DFT results

Hf₂Se₃Te₃Ti in P3m1, No. 156, [112̄0] axis strained uniaxially by +1.5%; PBEsol+DMFT; largest screened d-shell local moment in the paramagnetic phase 0.103 Bohr magnetons; highest instantaneous on-site magnetic moment of the d electrons 1.521 Bohr magnetons; quasiparticle mass enhancement 1.099
D022 TiAl3 in I4/mmm; PBEsol+DMFT; largest screened d-shell local moment in the paramagnetic phase 0.152 Bohr magnetons; highest instantaneous on-site magnetic moment of the d electrons 1.669 Bohr magnetons; quasiparticle mass enhancement 1.137
BiO₃Ti in R3̄c, No. 167; PBEsol+DMFT; largest screened d-shell local moment in the paramagnetic phase 0.311 Bohr magnetons; highest instantaneous on-site magnetic moment of the d electrons 1.281 Bohr magnetons; quasiparticle mass enhancement 1.641
FePt₅ in Cmmm, No. 65; PBEsol+DMFT; largest screened d-shell local moment in the paramagnetic phase 2.924 Bohr magnetons; highest instantaneous on-site magnetic moment of the d electrons 3.059 Bohr magnetons
AlB2-type VB2 in P6/mmm, +3% shear strain between [0001] and [1-100]; PBEsol+DMFT; largest screened d-shell local moment in the paramagnetic phase 0.114 Bohr magnetons; highest instantaneous on-site magnetic moment of the d electrons 1.761 Bohr magnetons; quasiparticle mass enhancement 1.190
Hf₂S₃Se₃V in P3m1, No. 156, using the VPt₂S₃Se₃ cell parameters; PBEsol+DMFT; largest screened d-shell local moment in the paramagnetic phase 1.129 Bohr magnetons; highest instantaneous on-site magnetic moment of the d electrons 2.053 Bohr magnetons; quasiparticle mass enhancement 2.015
MoRh₂W in P4/mmm, No. 123; PBEsol+DMFT; largest screened d-shell local moment in the paramagnetic phase 0.054 Bohr magnetons; highest instantaneous on-site magnetic moment of the d electrons 1.777 Bohr magnetons; quasiparticle mass enhancement 1.093
VW₂ in I4/mmm, No. 139, +3% [001]/[110] shear strain; PBEsol+DMFT; largest screened d-shell local moment in the paramagnetic phase 0.063 Bohr magnetons; highest instantaneous on-site magnetic moment of the d electrons 1.781 Bohr magnetons; quasiparticle mass enhancement 1.077
Ir₅V₃ in Amm2, No. 38; PBEsol+DMFT; largest screened d-shell local moment in the paramagnetic phase 0.419 Bohr magnetons; highest instantaneous on-site magnetic moment of the d electrons 1.900 Bohr magnetons; quasiparticle mass enhancement 1.247
CrGaMn₂ in Fm3̄m, No. 225; PBEsol+DMFT; largest screened d-shell local moment in the paramagnetic phase 4.110 Bohr magnetons; highest instantaneous on-site magnetic moment of the d electrons 4.244 Bohr magnetons
kotulskite (palladium monotelluride) in P6₃/mmc, No. 194; PBEsol+DMFT; largest screened d-shell local moment in the paramagnetic phase 0.033 Bohr magnetons; highest instantaneous on-site magnetic moment of the d electrons 0.746 Bohr magnetons; quasiparticle mass enhancement 1.031
C₄Ca₃Co in C2/m, No. 12, (100)-plane biaxial strain: -1%; PBEsol+DMFT; largest screened d-shell local moment in the paramagnetic phase 0.403 Bohr magnetons; highest instantaneous on-site magnetic moment of the d electrons 1.370 Bohr magnetons; quasiparticle mass enhancement 1.719
BeCo₃Ta₂ in R3̄m, No. 166; PBEsol+DMFT; largest screened d-shell local moment in the paramagnetic phase 0.136 Bohr magnetons; highest instantaneous on-site magnetic moment of the d electrons 1.444 Bohr magnetons; quasiparticle mass enhancement 1.218
Mg₃NiO₄ in Pm3̄m, No. 221; PBEsol+DMFT; largest screened d-shell local moment in the paramagnetic phase 1.874 Bohr magnetons; highest instantaneous on-site magnetic moment of the d electrons 1.906 Bohr magnetons
AuNiYZn in R3m, No. 160, (0001)-plane biaxial strain: +0.75%; PBEsol+DMFT; largest screened d-shell local moment in the paramagnetic phase 0.055 Bohr magnetons; highest instantaneous on-site magnetic moment of the d electrons 0.941 Bohr magnetons; quasiparticle mass enhancement 1.116
NiPtSi4 in P4/mmm; PBEsol+DMFT; largest screened d-shell local moment in the paramagnetic phase 0.038 Bohr magnetons; highest instantaneous on-site magnetic moment of the d electrons 0.980 Bohr magnetons; quasiparticle mass enhancement 1.030
VCuPd2 in I-4m2; PBEsol+DMFT; largest screened d-shell local moment in the paramagnetic phase 1.627 Bohr magnetons; highest instantaneous on-site magnetic moment of the d electrons 2.445 Bohr magnetons; quasiparticle mass enhancement 2.627
VPbO2 in R-3m, +2% uniaxial strain along [1-100]; PBEsol+DMFT; largest screened d-shell local moment in the paramagnetic phase 1.949 Bohr magnetons; highest instantaneous on-site magnetic moment of the d electrons 2.167 Bohr magnetons
CoSi₃Ta₈ in P422, No. 89; PBEsol+DMFT; largest screened d-shell local moment in the paramagnetic phase 0.177 Bohr magnetons; highest instantaneous on-site magnetic moment of the d electrons 1.471 Bohr magnetons; quasiparticle mass enhancement 1.049
BaGaPRh₂ in Fmm2, No. 42; PBEsol+DMFT; largest screened d-shell local moment in the paramagnetic phase 0.036 Bohr magnetons; highest instantaneous on-site magnetic moment of the d electrons 1.169 Bohr magnetons; quasiparticle mass enhancement 1.053
CuPt-type AgPd; PBEsol+DMFT; largest screened d-shell local moment in the paramagnetic phase 0.025 Bohr magnetons; highest instantaneous on-site magnetic moment of the d electrons 0.608 Bohr magnetons; quasiparticle mass enhancement 1.046
Li3CrMo2O6 in C2/m; PBEsol+DMFT (remark: not the ground state); largest screened d-shell local moment in the paramagnetic phase 2.137 Bohr magnetons; highest instantaneous on-site magnetic moment of the d electrons 2.461 Bohr magnetons
SrNiZnAl2 in I4mm; PBEsol+DMFT; largest screened d-shell local moment in the paramagnetic phase 0.054 Bohr magnetons; highest instantaneous on-site magnetic moment of the d electrons 0.919 Bohr magnetons; quasiparticle mass enhancement 1.080
Cu₂FePd₃ in P4/mmm, No. 123; PBEsol+DMFT; largest screened d-shell local moment in the paramagnetic phase 2.962 Bohr magnetons; highest instantaneous on-site magnetic moment of the d electrons 3.060 Bohr magnetons